Calculated properties

GGA-PBEsol predicts that a He interstitial (He_i) in CeTaC2 in #62 has a binding energy of one added He atom of -2.24 eV, a volume that one added He atom takes up of 5.3 Å³ and a change of the cell's net moment with one He atom added of 0.00 μB. r²SCAN predicts that a He interstitial (He_i) in Zr2AlSi in #38 has a binding energy of one added He atom of -2.64 eV, a volume that one added He atom takes up of 3.9 Å³ and a change of the cell's net moment with one He atom added of 0.00 μB. r²SCAN gives a He interstitial (He_i) in Ti6Ga2C5 in #164 a binding energy of one added He atom of -1.29 eV, a volume that one added He atom takes up of 1.5 Å³ and a change of the cell's net moment with one He atom added of 0.00 μB. r²SCAN predicts that a He interstitial (He_i) in Ti2MoSn in #123 has a binding energy of one added He atom of -3.25 eV, a volume that one added He atom takes up of 7.7 Å³ and a change of the cell's net moment with one He atom added of 0.00 μB. r²SCAN predicts that a He interstitial (He_i) in Nb4CuSn2Si in #140 has a binding energy of one added He atom of -2.96 eV, a volume that one added He atom takes up of 8.5 Å³ and a change of the cell's net moment with one He atom added of 0.00 μB. GGA-PBEsol gives a He interstitial (He_i) in TiNb4Sn2Si in #140 a binding energy of one added He atom of -2.72 eV, a volume that one added He atom takes up of 5.6 Å³ and a change of the cell's net moment with one He atom added of 0.00 μB. r²SCAN gives interstitial He in Ni2NbAl in Fm-3m a binding energy of one added He atom of -4.43 eV, a volume that one added He atom takes up of 8.6 Å³ and a change of the cell's net moment with one He atom added of 0.00 μB. GGA-PBEsol predicts that a He interstitial (He_i) in Y2Al5C5 in #187 has a binding energy of one added He atom of -0.93 eV, a volume that one added He atom takes up of 3.5 Å³ and a change of the cell's net moment with one He atom added of 0.00 μB. r²SCAN gives a He interstitial (He_i) in Zr2Ti5N8 in #12 a binding energy of one added He atom of -0.87 eV. r²SCAN gives a He interstitial (He_i) in Zr4Cu7Al4 in #121 a binding energy of one added He atom of -1.82 eV, a volume that one added He atom takes up of 4.5 Å³ and a change of the cell's net moment with one He atom added of 0.00 μB. r²SCAN gives a He interstitial (He_i) in La3Nb2N6 in #139 a binding energy of one added He atom of -0.90 eV, a volume that one added He atom takes up of 3.4 Å³ and a change of the cell's net moment with one He atom added of 0.00 μB. r²SCAN predicts that a He interstitial (He_i) in Ti3Nb2Ge3 in #143 has a binding energy of one added He atom of -1.81 eV and a volume that one added He atom takes up of 4.5 Å³. r²SCAN predicts that interstitial He in Ce3Ni4Si4 in I4/mmm has a binding energy of one added He atom of -0.94 eV, a volume that one added He atom takes up of 11.7 Å³ and a change of the cell's net moment with one He atom added of -0.07 μB. DFT-LDA gives a He interstitial (He_i) in V7W3Si6 in #189 a binding energy of one added He atom of -1.77 eV, a volume that one added He atom takes up of 2.6 Å³ and a change of the cell's net moment with one He atom added of 0.00 μB. r²SCAN gives a He interstitial (He_i) in alpha-Ti3AlC2 a binding energy of one added He atom of -2.04 eV, a volume that one added He atom takes up of 4.7 Å³ and a change of the cell's net moment with one He atom added of 0.00 μB. r²SCAN predicts that a He interstitial (He_i) in Nb3V2Si3 in #193 has a binding energy of one added He atom of -2.48 eV, a volume that one added He atom takes up of 4.4 Å³ and a change of the cell's net moment with one He atom added of 0.00 μB. r²SCAN predicts that a He interstitial (He_i) in CrB-type YSi has a binding energy of one added He atom of -1.78 eV, a volume that one added He atom takes up of 4.2 Å³ and a change of the cell's net moment with one He atom added of 0.00 μB. r²SCAN gives a He interstitial (He_i) in ordered Zr5Sn1.5Si1.5 in #189 a binding energy of one added He atom of -1.85 eV, a volume that one added He atom takes up of 4.7 Å³ and a change of the cell's net moment with one He atom added of 0.00 μB. r²SCAN predicts that a He interstitial (He_i) in Ti2WAl2C4 in #187 has a binding energy of one added He atom of -2.37 eV, a volume that one added He atom takes up of 3.5 Å³ and a change of the cell's net moment with one He atom added of 0.00 μB.